First-principles data

According to optB88-vdW//rev-vdW-DF2, the reaction (CH3)3CNH2* → CH3C(CH2)(CH3)NH2* + H* on Ru(0001) precovered with 1.3 cod per nm² (1.59 nm² cell, cod: 1,5-cyclooctadiene) (remark: the same calculation in rev-vdW-DF2 missed its lab check on clean surfaces' barriers; the clean surface's cell may differ in width) has a change in apparent activation energy relative to the clean surface, both measured from the gas phase of 0.35 eV.